Calculated properties

amorphous SiO2 with a surface OH density of 4.1 nm⁻², band of the Si-O stretch of OH bonded to Si (mixed with the Si-O stretch of O bonded to Hf and Si; motion of the slab's own bonds; 2 modes per cell) at the reacting site after the step O-H* + O-Hf(C5H5)(NMe2)2* → (O)2Hf(C5H5)(NMe2)* + HNMe2 (earlier: HfCp(NMe2)3 binds at O-H and loses NMe2 as HNMe2), 1.5 nm² surface cell by r2SCAN+rVV10 (remark: one small patch, and a learned potential made the glass; the product may have lower forms) => mean length of the stretching bonds 1.608 Å, Cartesian force constant between the bond's two atoms (along the bond) 29.5 eV/Å², share of the named motion in the band 59 %